DFT results

1. ordered CuInSe1.5S0.5 in No. 5, hydrogen interstitial defect (H_i): HSE06 E(+/0) - E_VBM 0.88 eV, E_CBM - E(+/0) 0.00 eV
2. SrPdIn4 in No. 63, dilute Sc impurity: r2SCAN (remark: it replaces Sr) solution energy at the solubility limit 0.72 eV, volume change -15.5 Å³ per solute atom
3. CoZr0.5Sn1.5 in No. 140, chemically disordered alloy: r2SCAN enthalpy of mixing -120.8 meV/atom, solid-solution interaction parameter W -0.966 eV per shared site, theoretical density 8.61 g/cc, departure of the cell volume from Vegard's law (positive if larger) -0.5 %
4. (101)-oriented scheelite-type yttrium vanadate surface, Y termination above O: r2SCAN scalar surface stress ½ Tr f (positive if tensile) -0.1 N/m